First-principles data

the aqueous cleavage of the Si-O bond of Si(SiH3)3-OH (a cluster model of silicon) by acid hydrolysis with H3O⁺ (associative pathway, 3 additional explicit waters, etchant concentration 1 mol/L) was studied in ωB97M-V/SMD//B3LYP-D4 (remark: this method missed its lab check; rough, as its top isn't a saddle; probably too high, as the hydronium must stay beside the bond), where its Gibbs energy barrier at 25 °C (largest rise from the reactants or any minimum reached first) equals 70.3 kJ/mol, its log10 of the Eyring rate per bond in s⁻¹ (25 °C, 1 mol/L of etchant) equals 0.5 and its log10 of the second-order Eyring rate constant per bond in L mol⁻¹ s⁻¹ (25 °C, dilute limit) equals 0.5.
Within HSE06 hybrid DFT, a Ge(Si)-B(Si) pair in α-quartz SiO2 in P3221 (N↑ − N↓ equivalent to 2 μB at q = +1 and 1 μB at q = 0, higher-lying local minimum at q = 0) (remark: the carrier changes its orbital on the way; from an extrapolated curve; such barriers missed their lab check, and real ones can be far lower) is found to have a Marcus capture barrier (hole capture at charge 0) of 0.14 eV.
Within HSE06 hybrid DFT, a Nb(Hf)-Lu(Hf) pair in monoclinic HfO2 in P21/c (charge +1, spin 1/2, about C1 symmetry, nucleus: Lu with 7 O at 2.15 to 2.33 Å, part of the defect, 2.33 Å from the atom with the most spin) (remark: the isotropic part lacks core polarization) is found to have a principal ¹⁷⁵Lu hyperfine value (smallest in size) of -21.3 MHz, a principal ¹⁷⁵Lu hyperfine value (middle in size) of -22.4 MHz and a principal ¹⁷⁵Lu hyperfine value (largest in size) of -24.4 MHz.
Within TASK, hydrogen at an interstitial site near the junction of orthorhombic-phase HfO2(100) and amorphous Al2O3 (1.5 Å into the orthorhombic HfO2 from interface 1, bonded to 1 Hf + 1 O at charge +1, bonded to 2 Hf at charge -1) (remark: one site in one model; shallow levels aren't counted) is found to have a stable charge with the Fermi level at the VBM of orthorhombic HfO2 of 1 e and a stable charge with the Fermi level at the CBM of orthorhombic HfO2 of -1 e.
Within RPBE//r2SCAN+rVV10, the reaction O-H* + SnI4 → O-SnI3* + HI (first ligand exchange) on hydroxylated bixbyite In2O3(111) surface with a bridging OH density of 3.4 nm⁻² (A = 1.78 nm² per surface cell) (remark: not checked against measurements) is found to have an adsorption energy before reaction (negative if bound) of 0.37 eV, a reaction energy (from the separated reactants to the separated products) of 1.24 eV, a reaction energy (from the separated reactants to the separated products, at the best site found) of 0.86 eV, a reaction energy (from the separated reactants to the adsorbed products, before desorption) of 1.47 eV and a desorption energy of the gaseous product of -0.23 eV.
An O atom (bonded to 2 Ga and 1 Zn; 2.88 Å from the defect) at interstitial H (charge +1; as a hydroxyl; nearest metals Zn at 2.3 Å, Ga at 2.4 Å, Zn at 2.5 Å, Ga at 2.7 Å and Ga at 3.2 Å) in amorphous GaZnO_x (Ga/Zn = 2/1) was studied in r2SCAN meta-GGA (remark: such values missed their lab check; a learned potential made the glass; includes a lasting rearrangement of the glass), where its quadrupole coupling C_Q of ¹⁷O equals 6.23 MHz and its field-gradient asymmetry η equals 0.16.
Within LAK on r2SCAN geometries, an O atom (bonded to 4 Ga; 3.65 Å from the defect) at interstitial H (charge +1; as a hydroxyl; nearest metals Ga at 2.3 Å, Ga at 2.8 Å, Ga at 2.9 Å, Zn at 2.9 Å and Ga at 3.1 Å) in amorphous Ga-Zn oxide (Ga:Zn = 5:1) (remark: such values missed their lab check; a learned potential made the glass) is found to have a quadrupole coupling C_Q of ¹⁷O of 3.10 MHz.
An In(Sn)-In(Sn) pair in tetragonal rutile SnO2 (lowest formation energy configuration for each q) was studied in HSE06 hybrid DFT (remark: not checked against measurements), where its relaxation volume (charge 0) equals 10.6 Å³.
Within r2SCAN meta-GGA, a silicon vacancy near the interface of SiO2 with the two polar faces of 4H-SiC in model 3 (SiO2/4H-SiC(0001) (Si-face), interface 1, depth 0.6 Å in the 4H-SiC, coordinated by 3 C + 1 O) (remark: one site in one model; a metastable level in HSE06; includes a wider rearrangement of the stack; the same calculation in HSE06 missed its lab check) is found to have a transition level above valence band of 4H-SiC (-1/-2) of 1.56 eV.
Within PBEsol ΔSCF on HSE06 geometries, a Ga atom (bonded to 1 H at 1.83 Å and 4 N at 1.97 to 2.02 Å; bonded to the added H; 3.5 Å into the GaN from the interface at the Ga face (0001) of GaN) at interstitial H (charge -1; 2.9 Å into the GaN from the interface at the Ga face (0001) of GaN) in a stack of epitaxial Al0.25Ga0.75N on GaN(0001) with no misfit strain relaxation (remark: atoms' shifts narrowly missed their lab check; one small model of the interface; the alloy is an ordered stand-in) is found to have a core-level Ga 2p binding-energy shift (relative to the same atom without the defect) of -0.67 eV, an initial-state part of the Ga 2p shift (relative to the same atom without the defect) of -0.65 eV and a final-state (screening) part of the Ga 2p shift (relative to the same atom without the defect) of -0.02 eV.
A S(N)-S(N) pair in wurtzite AlN (charge -1, spin 1/2, about Cs symmetry, nucleus: Al with 4 N at 1.86 to 1.89 Å, 4.96 Å from the atom with the most spin, mean of 2 alike) was studied in PBEsol on HSE06 geometries, where its quadrupole coupling eQVzz/h of ²⁷Al equals -1.49 MHz and its net spin on the atom (in its Voronoi cell) equals 0.010 electrons.
The point defect Sn(P) in GaAl3P4 in P-43m (alloy with ordered site occupancies) was studied in DD-RSH-CAM (remark: this method missed its lab check), where its lowest stable charge equals -1 e.